{"formula": "LaSn3(100) (Pm-3m)/CdSe(10-10) (P6_3mc) junction", "xc": "r2SCAN+rVV10", "remark": "this method failed a lab check: work of separation", "work of separation W_sep [J/m^2]": 1.01}
{"formula": "Pd(111)/BeAl2O4(100)", "xc": "r2SCAN+rVV10 with HSE06 band edges", "n-type Schottky barrier height [eV]": 5.83}
{"formula": "P4/nmm BaZrN2(001) on Fm-3m NaBr(100), fit 2", "xc": "r2SCAN+rVV10", "work of separation W_sep [J/m^2]": 0.294, "d_min (film–substrate) [Å]": 2.49, "interface dipole barrier [eV]": -0.608}
{"formula": "W(100)–phosphorene monolayer interface", "xc": "r2SCAN+rVV10 with HSE06 band edges", "remark": "the sheet didn't stay whole; this method failed a lab check: a barrier's change between two contacts, against spectra", "n-type Schottky barrier height [eV]": 0.736, "p-type Schottky barrier height [eV]": 0.781}
{"formula": "InP(100) (F-43m) with a Ba2In2O5(100) (Ima2) overlayer", "xc": "r2SCAN+rVV10 with HSE06 band edges", "band offset VBM(Ba2In2O5) − VBM(InP) [eV]": -1.66, "band offset CBM(Ba2In2O5) − CBM(InP) [eV]": -0.858}
{"formula": "GaAs0.1875P0.1875Sb0.625/GaAs0.1875Sb0.8125 on GaAs0.1875P0.1875Sb0.625(001)", "xc": "HSE06 + spin-orbit coupling", "band offset CBM(GaAs0.1875Sb0.8125) − CBM(GaAs0.1875P0.1875Sb0.625) [eV]": 0.0310, "band offset VBM(GaAs0.1875P0.1875Sb0.625) − VBM(GaAs0.1875Sb0.8125) [eV]": -0.252, "calculated E_g(GaAs0.1875P0.1875Sb0.625) [eV]": 0.842, "calculated E_g(GaAs0.1875Sb0.8125) [eV]": 0.621}
{"formula": "Cu3Al(001) (Pmmn)/SrHCl(001) (P4/nmm) Schottky contact", "xc": "r2SCAN+rVV10 with HSE06 band edges", "remark": "this method failed a lab check: a barrier's change between two metals on one substrate", "n-type Schottky barrier height [eV]": 2.01, "p-type Schottky barrier height [eV]": 3.03}
{"formula": "I4/mcm Mo2B(101) on Pnma GdAlO3(001)", "xc": "r2SCAN+rVV10 with HSE06 band edges", "remark": "this method failed a lab check: a barrier's change between two metals on one substrate; 4f levels left out", "n-type Schottky barrier height [eV]": 2.96, "p-type Schottky barrier height [eV]": 3.88}